Computed values

Calculations on Ag at the Si position in 4H-silicon carbide (4H polytype, hexagonal (h) Si site, charge -1, 2 unpaired electrons) with GGA-PBEsol (remark: rough, as its electronic state depends on the k-points; the force constants are rough; sensitive to a small gap between the defect's levels) yield a force constant k of the Ag–C stretch (2 nearest C atoms) of 7.4 eV/Å² and an Ag–C bond-stretching force constant k (3rd–4th closest C atoms) of 6.9 eV/Å².